Simulation summary

Task: estimate the r2SCAN result for Cu2AgTaS2Te2 (space group P2) (remark: doubtful: it includes the strain energy of another functional's geometry).
Answer: Cu3TaS2Te2–Ag3TaS2Te2 mixing energy (Cmm2 endmembers as reference) -11.26 meV atom⁻¹